Simulation summary

When the reaction GeH2(g) + H* → GeH3* (insertion in a surface bond) at a surface Si atom at a step's edge on H/Si(001)-(2×1) with unrebonded SB-type steps (surface cell area 4.73 nm²) is calculated with RPBE//r2SCAN+rVV10 (remark: not checked against measurements), the activation barrier (from the adsorbed state) is 0.32 eV, the transition-state energy (relative to the separated reactants) is 0.03 eV and the reverse barrier is 1.37 eV.
When the etch step (*O)Si(CH3)3 + HCl(g) → (*O)SiCl(CH3)2 + CH4(g) (HCl replacing CH3) on silylated alpha-cristobalite SiO$_{2}$ (101) surface, 2.4 O-SiMe3 and 2.4 OH per square nanometer (surface unit cell of 1.63 nm²) is calculated with RPBE//r2SCAN+rVV10 (remark: r2SCAN+rVV10 missed its lab check on barriers), the activation barrier (from the adsorbed state) is 1.61 eV, the transition-state energy (relative to the separated reactants) is 1.71 eV, the reverse barrier (from the adsorbed products) is 2.56 eV and the overall barrier (largest rise from any state to a later one, desorption included) is 1.71 eV.